{"compound": "ordered CuGa0.5Al0.5Se2", "space_group": "No. 121", "method": "r2SCAN meta-GGA", "effective mass of holes in the a–b plane [m₀]": 0.67, "c-axis hole mass mh,c [m₀]": 0.86}
{"compound": "Ni3PoO6", "space_group": "R3", "method": "r2SCAN+U shifted to the HSE06 gap", "zero-frequency electronic refractive index": 2.48, "electronic contribution to the dielectric constant": 6.17, "RI at 589 nm": 2.92, "double refraction at long wavelengths": 0.049, "Δn at 589 nm": 0.062, "threshold energy for direct absorption of 1 per micrometer [eV]": 1.61}
{"compound": "gadolinium hydroxide (Gd(OH)3)", "space_group": "No. 176", "method": "r2SCAN meta-GGA", "mean Gd spin moment together with the spin it induces in its surroundings [Bohr magnetons]": 7}
{"compound": "Ca4As2Te", "space_group": "No. 227", "method": "r2SCAN+rVV10", "mean Bader charge on calcium atoms [e]": 1.44, "mean Bader charge on arsenic atoms [e]": -2.11, "mean Bader charge on tellurium atoms [e]": -1.54}
{"compound": "K2PbSnBr6", "space_group": "R3", "method": "r2SCAN+rVV10", "effective mass of electrons in the (001) plane [m₀]": 0.93, "me*[001] [m₀]": 0.64}
{"compound": "Na3SrEu2Sb2As", "space_group": "No. 38", "method": "r2SCAN+U", "mean Eu spin moment together with the spin it induces in its surroundings [Bohr magnetons]": 6.98}
{"compound": "Tm2Ni2Sn", "space_group": "P4/mbm", "method": "r2SCAN meta-GGA", "volume per atom [Å³ per atom]": 18.8}
{"compound": "SrCoNpO5", "space_group": "No. 15", "method": "r2SCAN+U", "me* at 2° from c [m₀]": 1.1, "me*[010] [m₀]": 6.1, "conduction-band effective mass 2° off the bc-plane normal [m₀]": 11}
{"compound": "Rb2ScUSe4", "space_group": "P2/m", "method": "r2SCAN+rVV10", "total magnetic moment per atom [μB per atom]": 0.38}
{"compound": "Ag2RuF6", "space_group": "P4/mnc", "method": "r2SCAN shifted to the HSE06 gap", "calculated absorption threshold measured from the band-gap energy [eV]": 0.64, "threshold energy for direct absorption of 10 per micrometer [eV]": 3.22, "direct absorption coefficient at 589 nm [per μm]": 0.00, "ideal solar cell efficiency for a 0.5 μm thick absorber with direct absorption only [%]": 2.8}
{"compound": "La2ScSi2", "space_group": "No. 71", "method": "r2SCAN meta-GGA", "shortest Si–Si bond length [Å]": 2.54, "distance between the nearest scandium and silicon atoms [Å]": 2.81, "distance between the nearest lanthanum and silicon atoms [Å]": 3.20}
{"compound": "NASICON-type PbTi4(PO4)6", "method": "r2SCAN shifted to the HSE06 gap", "real part of the refractive index at 589 nm with the electric field perpendicular to c": 1.90, "nc(589 nm)": 1.94}